- monoclinic MoO$_{4}$Y(010) slab (No. 15), terminated by 2 O over Y, from the bulk band edges: r2SCAN+U EA 4.7 eV